Computed values

Compound & Space group & Case & Functional & Remark & Result \\
\hline
[TaO(C$_6$H$_4$O$_2$)(OH)$_2$(H$_2$O)]− in water & - & distorted octahedral, singlet, ligand bound by 2 phenolic O; ligand, in any protonation state: catecholate & ωB97M-V/SMD//B3LYP-D4 with no outer waters & - & Wiberg bond order from Ta to the ligand's phenolic O 0.57; Wiberg bond order from Ta to oxo 1.64; Wiberg bond order from Ta to hydroxide 0.79; Wiberg bond order from Ta to water 0.17 \\
heavily thallium-doped SiGe (F-43m, 1.5×10²¹ dopant atoms/cm³ on 6.25% of the germanium sites) & - & neutral dopants arranged periodically in an ordered alloy, fixed undoped r2SCAN cell, without spin-orbit interaction & LAK on r2SCAN geometries & not checked against measurements & energy of the conduction valley at L relative to the band edge (undoped host) 0.450 eV; change on doping in the energy of the conduction valley at L relative to the band edge 0.034 eV \\
amorphous InGaZnO$_4$ with a low mass density of 5.53 g cm⁻³ & - & Zn atom (bonded to 4 O and 1 H; to 4 O without the defect; 1.71 Å from the defect) at interstitial H (charge -1; as H on metal; nearest metals Zn at 1.6 Å, Zn at 1.7 Å, Zn at 2.9 Å, Zn at 3.1 Å and In at 3.3 Å) & r2SCAN meta-GGA & not checked against measurements; a learned potential made the glass; usually not the lowest form at this charge; without the cell's charged background, about 0.2 eV higher per unit of positive charge; with the core hole its sign may differ & initial-state Zn 1s binding-energy shift (relative to its element's mean in the defect-free film) -0.18 eV; initial-state Zn 1s binding-energy shift (relative to the same atom without the defect) -0.17 eV \\
anatase TiO$_2$:Sn (1 Sn_Ti per 8 f.u.) & - & (001) film at +2% biaxial strain, space group P2, the ideal anatase cell's axes a ≤ b & r2SCAN+rVV10 & not checked against measurements; functionals disagree on whether it's polar; includes local shifts around the defects & mean polar displacement of Ti along a 0.003 Å; mean polar displacement of Ti along b 0.003 Å; mean polar displacement of Ti along c 0.000 Å; ionic polarization from formal charges 0.8 μC/cm² \\
SiI$_3$OC(CH$_3$)(CHC(CH$_3$)(O)) adsorbed at the Co/Si-terminated (110) face of CoSi$_2$ & - & - & detailed balance with unit sticking on optB88-vdW//rev-vdW-DF2 & the same calculation in rev-vdW-DF2 missed its lab check on binding energies; a lower, chelated state may have been missed & log10 of the desorption rate constant in s⁻¹ (200 °C) -2.5; log10 of the desorption rate constant in s⁻¹ (300 °C) 1.5; log10 of the desorption rate constant in s⁻¹ (400 °C) 4.3 \\
a free-standing (101) film of 6 cation layers cut from rutile (P42/mnm) SnO2 & - & with 1 × (O replaced by 2 Cl) on each face per 27 Å² cell & r2SCAN+rVV10 & not checked against measurements; the k-mesh can miss a band edge & electron affinity (from the bulk band edge, mean of both faces) 6.68 eV \\
CaPtGa & Pnma & DFT-r2SCAN optimised structure, b$_0$ < a$_0$ < c$_0$ & r2SCAN meta-GGA & - & ballistic conductance per area (across the (001) plane) 0.390 ×10¹⁵ S/m²; ballistic conductance per area (across the (100) plane) 0.493 ×10¹⁵ S/m²; ballistic conductance per area (across the (010) plane) 0.621 ×10¹⁵ S/m²; ballistic conductance per area (across the (110) plane) 0.618 ×10¹⁵ S/m²; ballistic conductance per area (across the (101) plane) 0.466 ×10¹⁵ S/m²; ballistic conductance per area (across the (011) plane) 0.569 ×10¹⁵ S/m² \\
Sr-doped m-ZrO$_2$ (P21/c), 6.25 cat% Sr, with 3.12% compensating O vacancies & - & film constrained in plane to the (111) net of the polar phase, biaxially strained by +2%, own lowest-energy orientation, alloy modeled by one Zr$_{30}$Sr$_2$O$_{62}$ SQS & r2SCAN+rVV10 & - & volume per cation site 34.60 Å³; mean in-plane stress (positive if tensile) -1.7 GPa \\
one CH$_4$ on free-standing 1L h-BN with a ring hexavacancy (6 edge atoms, one H each) & - & in its physisorption well on the way in & HSE06-D3(BJ) on r2SCAN+rVV10 geometries & - & theoretical gap between the filled and empty levels at Γ (in a periodic sheet of 72 atoms) 5.67 eV \\
clean Mo(110) & - & tetrakis(dimethylamido)hafnium adsorbed on a full inhibitor layer of butylphosphonic acid (bound by BuPO3H2 → PC4H10O3* + ½ H2; 5.9 per nm²), lateral cell area 1.54 nm², under 10 Pa of gas & transition-state theory on r2SCAN+rVV10 & not checked against measurements; with estimated vibrations & log10 of the equilibrium fractional coverage by the intact molecule, ignoring reactions (250 °C) -10.8 \\
RuAl & Pm-3m & Pd on Ru's site & r2SCAN meta-GGA & not checked against measurements & solution energy (against bulk Pd and bulk Ru) -0.97 eV \\
gas-phase reaction TiCl2(OiPr)2 → TiCl2(OiPr) + OiPr & - & - & a collision-limit estimate on PBE0-D3(BJ) & not checked against measurements & log10 of an upper bound on the high-pressure rate constant in s⁻¹ (200 °C) -22.2; log10 of an upper bound on the high-pressure rate constant in s⁻¹ (300 °C) -14.7; log10 of an upper bound on the high-pressure rate constant in s⁻¹ (400 °C) -9.5 \\
the gas-phase reaction Al(CH3CH(CH2)CH3)2(N(CH3)2) → Al(CH3CH(CH2)CH3)(N(CH3)2) + CH3CH(CH2)CH3 & - & - & optB88-vdW//PBE0-D3(BJ) & not checked against measurements & reaction enthalpy at 298 K 310.2 kJ/mol \\
reaction Ti(N(CH3)2)2* + H* → Ti(N(CH3)2)* + HN(CH3)2* on Si-terminated TiSi(210) (axes b < c < a) & - & - & optB88-vdW//rev-vdW-DF2 & the same calculation in rev-vdW-DF2 missed its lab check; a lower minimum lies just before the saddle; only an estimate, as no saddle converged & activation barrier from the separately adsorbed reactants 1.31 eV \\
aqueous-phase oxidation by the HO$_2$⁻ anion of the Si-Si bond in SiH$_2$-Si on a silicon (100) surface modeled by an edge of a ten-atom silicon cage with H termination & - & 3 more waters included explicitly, 1 mol dm⁻³ etchant, oxidation proceeds stepwise & r2SCAN-D4/SMD//B3LYP-D4 & this method missed its lab check; the change with temperature is unreliable & log10 of the Eyring rate per bond in s⁻¹ (80 °C, 1 mol/L of etchant) 6.8 \\
m-HfO$_2$(001) on a-SiO$_2$ & - & Si atom (bonded to 3 O at 1.58 to 1.65 Å and 1 Si at 2.30 Å; 1.6 Å from the defect's centre; 2.1 Å into the amorphous SiO2 from the interface) at an O vacancy (charge 0; 3.5 Å into the amorphous SiO2 from the interface) in a stack & PBEsol ΔSCF on HSE06 geometries & atoms' shifts narrowly missed their lab check; one small model of the interface; the frozen core made Si's shifts 12% too large in test molecules & core-level Si 2p binding-energy shift (relative to the mean line inside the amorphous SiO2 without the defect) -1.43 eV; initial-state part of the Si 2p shift (relative to the mean line inside the amorphous SiO2 without the defect) -0.75 eV; final-state (screening) part of the Si 2p shift (relative to the mean line inside the amorphous SiO2 without the defect) -0.68 eV \\
reaction Mg(OH)$_2$⁺(g) → Mg(OH)⁺(g) + OH(g) & - & - & ωB97M-V//ωB97X-D3(BJ) & not checked against measurements & dissociation energy at 0 K 1.66 eV \\
polar orthorhombic HfO$_2$ with Ce substituting for 6.25% of the cations & - & film constrained in plane to the (001) net of the polar phase, biaxially strained by -2%, own lowest-energy orientation, alloy modeled by one Hf$_{30}$Ce$_2$O$_{64}$ SQS & r2SCAN+rVV10 & - & volume per cation site 33.54 Å³; mean in-plane stress (positive if tensile) -0.9 GPa \\
solid Fe(C6H5O)(C5H5) (C6H5O has SMILES [O-]C=C1C=CC=C1) & - & crystallizing as discrete molecules in P212121, with Z = 4 for the primitive cell & PBE0-D4//rev-vdW-DF2 & the same calculation in rev-vdW-DF2 missed its lab check on differences between like compounds & static sublimation energy (no vibrations) 88.3 kJ/mol; sublimation enthalpy at 298 K 82.1 kJ/mol; D4 dispersion part of the static sublimation energy 85.3 kJ/mol \\
GaF$_3$ bulk & R-3c & etch reaction GaF3(s) + CH4(g) → GaF2(CH3)(g) + HF(g) & ωB97M-V//r2SCAN+rVV10 & only r2SCAN+rVV10 has a lab check's verdict & overall reaction energy per atom removed 3.23 eV \\
nitrogen substituting for oxygen in amorphous gallium zinc oxide with Ga:Zn = 1:2 & - & O site, originally CN = 4 with r(O–Zn) = 1.90, 1.92, 1.95, 2.04 Å & HISS & a learned potential made the glass; not checked against measurements, and a related check on crystals missed; a single hole may be bound too weakly; one site in one model & effective correlation energy U 0.51 eV \\
gas-phase dissociation i-C3F7CN → (CF3)2CCN + F & - & parent molecule: heptafluoroisobutyronitrile & B2GP-PLYP-D3(BJ)//ωB97X-D3(BJ) & not checked against measurements & bond dissociation energy at 0 K 4.10 eV \\
CO adsorbed on bare Co(0001) & - & coverage 1.19 per nm², intact & r2SCAN+rVV10 & - & net Bader charge on the adsorbate -0.52 e; work function change on adsorption 0.29 eV; magnitude of the adsorbate's Hirshfeld spin moment 0.21 μB \\
Sc-Nb co-doped m-ZrO$_2$ (P21/c), 3.12 cat% Sc and 3.12 cat% Nb & - & stress-free, Zr$_{30}$ScNbO$_{64}$ SQS supercell, one configuration & r2SCAN+rVV10 & - & mean static permittivity (at fixed strain) 20.1; lowest principal static permittivity (at fixed strain) 16.3; middle principal static permittivity (at fixed strain) 21.2; highest principal static permittivity (at fixed strain) 22.9 \\
monoclinic (P21/c) ZrO2 with Y on 3.12% of the cation sites, Sc on 3.12% of the cation sites and compensating vacancies on 1.56% of the O sites & - & stress-free, one quasi-random Zr30YScO63 cell & r2SCAN+rVV10 & not checked against measurements & energy relative to the polar Pca21 phase -31.3 meV per formula unit \\
zirconium nitride (ZrN) & Fm$\bar{3}$m & point defect H$_{\mathrm{i}}$, ground-state configuration, H adjacent to 4 Zr and 4 N & r2SCAN meta-GGA & - & vibrational energy ħω of H in the fixed host (lowest of three modes) 170 meV; vibrational energy ħω of H in the fixed host (middle of three modes) 170 meV; vibrational energy ħω of H in the fixed host (highest of three modes) 170 meV \\
amorphous Hf2Si2O5N2 & - & reaction Hf-O + H2O → Hf-OH + H-O of one molecule with one Hf-O bond, at one 2.21 Å bond picked for a low transition state, with the attacked Hf bonded to 6 O, and the leaving O to 3 Hf at angles of 99° and 137° to the bond, with the molecule beside it, before it reacts & r2SCAN+rVV10 & a learned potential made the glass; other bonds change too & Bader charge of the attacked Hf 2.65 e; Bader charge of the leaving O -1.28 e; Bader charge of the molecule's O -1.34 e; Bader charge of the transferred H 0.67 e \\
a free-standing (111) film of 5 cation layers cut from polar orthorhombic (Pca21) Hf0.5Zr0.5O2 & - & polar axis c, Hf and Zr in alternate planes, with 1 × (O²⁻ added on the positive face and O²⁻ taken off on the negative face) per 45 Å² cell & one-shot HSE06 on r2SCAN+rVV10 orbitals and geometries & not checked against measurements; it may have no barrier to the lower form; only metastable & change in ionisation energy from the bare film (from the bulk band edge, mean of both faces) -0.20 eV \\
hafnium diboride (HfB$_2$) & P6/mmm & ruthenium diffusing by the vacancy mechanism, Hf-site substitutional–vacancy pair, vacancy also on the Hf site & HSE06 on r2SCAN geometries & not checked against measurements; a lower path may be missing; a hybrid on so coarse a k-mesh is unreliable in a metal; activation energies built on it missed their lab check & migration barrier (within the (001) plane) 5.66 eV \\
non-crystalline TiO$_2$ with 4.1 surface OH groups per square nanometer & - & reaction C2H5O* + H2 → EtOH + H* at a full inhibitor layer of ethanol (bound by EtOH + OH* → C2H5O* + H2O; 4.1 per nm²), lateral cell area 1.46 nm², under 10 Pa of gas & transition-state theory on HSE06-D3(BJ)//r2SCAN+rVV10 & r2SCAN+rVV10 missed its lab check on layers' densities and losses; one patch of a glass that a learned potential made; the loss may only thin the layer & log10 of the net rate per site in s⁻¹, ignoring competing reactions (150 °C) -12.9; log10 of the net rate per site in s⁻¹, ignoring competing reactions (250 °C) -10.0; log10 of the net rate per site in s⁻¹, ignoring competing reactions (350 °C) -8.0; log10 of the net rate per site in s⁻¹, ignoring competing reactions (450 °C) -6.6 \\
F segregated at the Σ5 (210)[001] symmetric tilt grain boundary in fcc Cu & - & substitutional at the most open Cu site, one solute per 0.86 nm² & r2SCAN meta-GGA & this method missed its lab check; the solute relaxes over 1 Å off that site & segregation energy from a substitutional site in bulk Cu (negative if bound) -0.50 eV \\
NH$_2$* → NH* + H* on Ni/Si-terminated NiSi(111) & - & - & rev-vdW-DF2 & not checked against measurements & reaction energy (each species adsorbed separately) -0.21 eV \\